First-principles data

compound & case & method & remark & photon energy of vertical emission on electron capture at charge -1, if radiative [eV] & optical ionization energy (vertical) for electron detrapping from charge -2 [eV] & vertical photoluminescence energy for hole capture at charge -2 [eV] & optical ionization energy (vertical) for hole detrapping from charge -1 [eV] \\
\hline
4H-silicon carbide & V_{Si}-F_{i} pair, quasi-cubic Si site, spin moment 2 μB in charge state -1 and 1 μB in charge state -2 & HSE & the spin is unsure; such energies were too low in their lab check & 0.25 & 1.01 & 2.13 & 2.89 \\